trigonal NaScW₂O₈ (space group P3̄m1, No. 164) was studied in MS0, where its strong-absorption onset (α = 10 μm⁻¹) equals 4.816 eV, its 589 nm reflectivity equals 10.86 %, its index of refraction n for 589 nm light equals 1.983, its extinction coefficient k at 589 nm equals 0.000, its index of refraction n for 193 nm light equals 1.817 and its extinction coefficient k at 193 nm equals 1.164.